Computed values

formula, symmetry, case, theory, remark, ionization potential (IP) [eV], experimental value
PbSnS2, R-3m, "(11-20) surface, 4.2 Å film", HSEsol, -, 5.27, -
MoSeTe, R3m, "freestanding sheet, 1 layer", DFT (r2SCAN), doubtful, 5.69, -
Sb₄S₃SeTe₂, -, freestanding sheet, HSEsol, doubtful, 5.52, -
Zn₄MgSSe₄, R3m, "(112̄0) surface plane, 4.0 Å film", DFT (PBE), -, 5.88, -
AuK₃Ge₄, Pmmn, "(100) surface plane, 9.9 Å film", DFT (r2SCAN), -, 2.93, -
ZnMg₃O₄, R3̄m, "(112̄0) surface plane, 6.0 Å film", hybrid DFT (HSE06), -, 5.80, -
Al₆P₃As₂Sb, C2, "(100) surface plane, 12.0 Å film", DFT (PBE), -, 5.26, -
Ga₂SeS, -, "neutral S antisite on the Se site in a sheet, 36-atom cell", r²SCAN+D3(BJ), doubtful, 6.16, -
SnZnO₃, C2/m, "(001) surface plane, 18.0 Å film", HSE06@PBE, -, 8.99, -
SnSiO₄, I4̄, "(100) surface plane, 10.5 Å film", PBE+D3(BJ), -, 8.09, -
GeP, -, freestanding sheet, DFT-LDA, -, 5.85, -
CdCl2-type CdBr₂, -, "freestanding sheet, 1 layer", hybrid DFT (HSE06), -, 8.04, -
Ga₂TeSe, R3m, "freestanding sheet, 1 layer", HSE06@PBE, doubtful, 5.48, -
GaInAsSb, R3m, "(112̄0) surface plane, 4.3 Å film", DFT (PBE), -, 5.02, -
WSeTe, P3̄m1, "freestanding sheet, 2 layers", HSE06@PBE, -, 4.34, -
Al₃P₂As, Imm2, "(100) surface plane, 7.8 Å film", DFT (PBEsol), -, 5.65, -
BiVC2, -, sheet, DFT (r2SCAN), doubtful, 6.04, -
BN, Fmm2, "freestanding sheet, 1 layer", rSCAN, -, 6.12, -
Bi₂Sb₂Se₃Te₃, Pm, "freestanding sheet, 2 layers", PBEsol+D3, doubtful, 5.58, -
PtHfS₂Se₂, Pm, "freestanding sheet, 1 layer", r²SCAN+D3(BJ), doubtful, 6.01, -
Al₂CO, P6̄m2, "(112̄0) surface plane, 6.9 Å film", r²SCAN+rVV10, -, 5.45, -
orthorhombic tridymite (SiO₂), C222₁, "(110) surface plane, 13.1 Å film", PBEsol+D3(BJ), -, 6.47, SiO2 (amorphous): ionisation energy 9.4 eV
CuPt-ordered GaInP₂, R3m, "(112̄0) surface plane, 6.0 Å film", DFT-LDA, -, 5.54, -
K₅RbCl₆, C2/m, "(010) surface plane, 13.4 Å film", HSE06@PBE, -, 6.87, -